Calculated properties

According to r2SCAN, NbW2Ir3 (space group P4/mmm) has a density of states at the Fermi level with spin-orbit coupling of 0.55 per eV per atom and a SOC-corrected cohesive energy of 7.17 eV per atom. According to r2SCAN, Zn7In (space group Fm-3m) has an ω_p of 11.59 eV, a Fermi-surface rms average of v_F of 16.7 ×10⁵ m/s and a ρ_0 × λ of 6.24 ×10⁻¹⁶ Ω m². At the r2SCAN level, rhombohedral Ni3Te2 (nickel telluride) (space group R32) shows a d_NN(Ni–Te) of 2.51 Å. According to r2SCAN+U, monoclinic NiSbP2O8 (space group P21/m) has a bulk-to-shear modulus ratio of 1.37, a compressional wave velocity of 5.10 km s⁻¹, a transverse elastic wave velocity v_t of 3.10 km s⁻¹, a v_m of 3.43 km s⁻¹, a Debye characteristic temperature of 446 K and a minimal lattice thermal conductivity (k_min) of 1.2 W/(m K). According to r2SCAN, triclinic NH4ZnBP2O8 (space group P-1) has a V_zz at the N nucleus of -0.51 ×10²¹ V/m², an EFG asymmetry parameter η at the N site of 0.99, an absolute value of the nuclear quadrupole coupling constant of nitrogen of 0.253 MHz, a highest N NQR frequency of 0.252 MHz, a V_zz at the Zn nucleus of -2.04 ×10²¹ V/m² and an EFG asymmetry parameter η at the Zn site of 0.70. According to r2SCAN, L12 Pt3Hf has an unscreened Drude plasma frequency ħω_p of 2.32 eV, a first (lowest) plasmon energy of 13.57 eV, an onset of interband transitions of 0.86 eV, a percentage of solar radiation absorbed by an opaque slab of 45 %, a VLT (10 nm film) of 15 % and a mean interband ε″ (800–2500 nm) of 8.0. According to r2SCAN+U+rVV10, NiCoCl4 (space group P2/m) has an E_f of -1.05 eV per atom. At the r2SCAN+rVV10 shifted to the HSE06 gap level, (H3O)In(HPO3)2 (space group P63mc) shows a long-wavelength index of refraction of 1.60, an ε_∞ of 2.56, a real part of the complex refractive index at 589 nm of 1.61, a birefringence Δn at long wavelengths of 0.042, a Δn at 589 nm of 0.042 and an Abbe number V_d of 65. According to r2SCAN+rVV10, monoclinic Mg2InBi2 intermetallic (space group P21/m) has a DOS at E_F of 0.27 per eV per atom. At the r2SCAN level, tetragonal Ba2ZnGa4Al3 intermetallic (space group P-4m2) shows an absolute value of the nuclear quadrupole coupling constant of zinc of 8.25 MHz and a highest Zn NQR frequency of 2.47 MHz. According to HSE06, orthorhombic CuBiSF2 (space group Cmcm) has a calculated bandgap energy of 2.82 eV. At the r2SCAN level, monoclinic Na3Nd2YS6 (sodium neodymium yttrium sulfide) (space group C2/m) shows a conduction-band effective mass along b of 0.51 m₀, an electron mass parallel to the a-axis of 0.51 m₀ and an electron effective mass perpendicular to the ab plane of 0.70 m₀. According to r2SCAN, triclinic Rb2Na4P6O18·6H2O (space group P-1) has a Rb 4p orbital occupancy per atom of 6.0, an occupied Rb 4p band centre relative to the VBM of -7.93 eV, a H 1s orbital occupancy per atom of 0.4, an occupied H 1s band centre relative to the VBM of -6.04 eV, a P 3p orbital occupancy per atom of 1.2 and an occupied P 3p band centre relative to the VBM of -5.22 eV. According to r2SCAN, cubic MnNiRhGa intermetallic (space group F-43m) has an intensity reflection coefficient at 450 nm of 45 %, an intensity reflection coefficient at 550 nm of 47 %, an intensity reflection coefficient at 633 nm of 51 % and an intensity reflection coefficient at 650 nm of 52 %. According to r2SCAN+rVV10, orthorhombic AuYGeTe3 (space group Cmcm) has a Te 5s orbital occupancy per atom of 1.8, an occupied Te 5s band centre relative to E_F of -11.50 eV, a Te 5p orbital occupancy per atom of 4.4 and an occupied Te 5p band centre relative to E_F of -2.95 eV. According to r2SCAN, orthorhombic YZn2Al intermetallic (space group Cmcm) has a stiffness matrix element C44 of 52.5 GPa, a stiffness matrix element C55 of 76.3 GPa and a stiffness matrix element C66 of 49.1 GPa. At the r2SCAN with spin–orbit coupling level, SrMnFeP2 (space group I-4m2) shows a spin magnetization of 0.12 T. At the r2SCAN level, tetragonal Sr2ZrPd3Sb4 (strontium zirconium palladium antimonide) (space group P-4m2) shows an E_f of -0.86 eV per atom. At the r2SCAN level, tetragonal CrFePd14 intermetallic (space group P4/mmm) shows a Bader partial charge averaged over Cr sites of 1.06 e, a Bader partial charge averaged over Fe sites of 0.88 e and a Bader partial charge averaged over Pd sites of -0.14 e. According to r2SCAN+rVV10, monoclinic CsLiSnS2 (cesium lithium tin sulfide) (space group C2/m) has a hole effective mass m_h* at 3° from the (001) normal of 0.80 m₀, an effective hole mass along a direction 3° from the a axis of 2.1 m₀ and a m_h* along b of 6.6 m₀. According to HSE06, cubic BiAs (bismuth arsenide) (space group Fm-3m) has a calculated bandgap energy of 0.00 eV. At the r2SCAN level, hexagonal Li2O2 shows an O 2p orbital occupancy per atom of 4.7 and an occupied O 2p band centre relative to the VBM of -3.38 eV. According to r2SCAN, trigonal ScRh3Ga2 intermetallic (space group P-3m1) has a ρλ along the worst axis of 24.1 ×10⁻¹⁶ Ω m². According to r2SCAN, monoclinic Ca2O2Cl3 (space group C2/m) has a density of states effective mass for electrons of 14 m₀, an effective density of states in the conduction band at 300 K of 1.3e+21 cm⁻³, a ΔE to next CB (same spin) of 2.68 eV, an effective mass of a hole (m*_h) of 17 m₀, a density of states effective mass of holes of 15 m₀ and an effective DOS N_v (T = 300 K) of 1.4e+21 cm⁻³.